Formula  Symmetry  Case  Theory  Remark  Result
ZrAuIn  F-43m, No. 216  cadmium incorporated on the indium sublattice, on 1 of 8 sublattice sites  hybrid DFT (HSE06)  -  computed energy separation between the highest filled and lowest empty states 0.000 eV
Rb5CuSb2  R-3m, No. 166  -  DFT-PBEsol  doubtful  mean electronic dielectric constant ε_∞ 6.834; long-wavelength index of refraction (isotropic average) 2.614